## Ca5SnSe6 (space group C2/m)
r²SCAN+rVV10 results
highest mode slope: 5.0 cm-1/GPa
highest mode Gruneisen parameter: 1.13
least Gruneisen parameter of modes from 50 cm-1: 0.0
bulk modulus: 54 GPa

## anti-NiAs-type RhB
DFT (r2SCAN) results
highest mode slope: 4.9 cm-1/GPa
highest mode Gruneisen parameter: 2.50
least Gruneisen parameter of modes from 50 cm-1: 1.77
bulk modulus: 291 GPa

## BiTeO4 (space group C2)
DFT (r2SCAN) results
highest mode slope: 4.8 cm-1/GPa
highest mode Gruneisen parameter: 0.52
bulk modulus: 80 GPa

## DyPt3B (space group P4mm)
DFT (r2SCAN) results
highest mode slope: 5.4 cm-1/GPa
highest mode Gruneisen parameter: 1.72
least Gruneisen parameter of modes from 50 cm-1: 1.7
bulk modulus: 198 GPa

## thortveitite-type In2Si2O7
DFT (r2SCAN) results
highest mode slope: 5.4 cm-1/GPa
highest mode Gruneisen parameter: 0.79
least Gruneisen parameter of modes from 50 cm-1: -2.9
bulk modulus: 168 GPa

## monoclinic CaGe2O5
DFT (r2SCAN) results
highest mode slope: 6.6 cm-1/GPa
highest mode Gruneisen parameter: 1.01
least Gruneisen parameter of modes from 50 cm-1: -1.9
bulk modulus: 135 GPa

## LuBiO2 (space group R-3m)
DFT (r2SCAN) results
highest mode slope: 6.1 cm-1/GPa
highest mode Gruneisen parameter: 1.31
least Gruneisen parameter of modes from 50 cm-1: -1.2
bulk modulus: 122 GPa

## A15 V3Co
DFT (r2SCAN) results
highest mode slope: 2.5 cm-1/GPa
highest mode Gruneisen parameter: 1.53
least Gruneisen parameter of modes from 50 cm-1: 0.98
bulk modulus: 228 GPa

## MgPdPt2O6 (space group Cmmm)
DFT (r2SCAN) results
highest mode slope: 5.2 cm-1/GPa
highest mode Gruneisen parameter: 1.47
least Gruneisen parameter of modes from 50 cm-1: 0.5
bulk modulus: 207 GPa

## A15 Nb3In
DFT (r2SCAN) results
highest mode slope: 1.0 cm-1/GPa
highest mode Gruneisen parameter: 0.83
least Gruneisen parameter of modes from 50 cm-1: 0.83
bulk modulus: 161 GPa

## GeSiO4 (space group I-4)
DFT (r2SCAN) results
highest mode slope: -8.7 cm-1/GPa
highest mode Gruneisen parameter: -0.23
least Gruneisen parameter of modes from 50 cm-1: -0.23
bulk modulus: 27 GPa

## AuCrTe4 (space group P2/m)
r²SCAN+rVV10 results
highest mode slope: 5.1 cm-1/GPa
highest mode Gruneisen parameter: 0.72
least Gruneisen parameter of modes from 50 cm-1: -0.2
bulk modulus: 34 GPa

## ErRhSn (space group P-62m)
DFT (r2SCAN) results
highest mode slope: 3.1 cm-1/GPa
highest mode Gruneisen parameter: 2.02
least Gruneisen parameter of modes from 50 cm-1: 1.1
bulk modulus: 120 GPa

## L12 TiIr3
DFT (r2SCAN) results
highest mode slope: 2.2 cm-1/GPa
highest mode Gruneisen parameter: 3.31
least Gruneisen parameter of modes from 50 cm-1: 2.6
bulk modulus: 319 GPa

## Cs2KNiF6 (space group I4/mmm)
r²SCAN+U results
highest mode slope: 8.3 cm-1/GPa
highest mode Gruneisen parameter: 0.56
least Gruneisen parameter of modes from 50 cm-1: 0.53
bulk modulus: 41 GPa

## Hf3Ge2 (space group P4/mbm)
DFT (r2SCAN) results
highest mode slope: 3.1 cm-1/GPa
highest mode Gruneisen parameter: 1.80
least Gruneisen parameter of modes from 50 cm-1: 0.7
bulk modulus: 142 GPa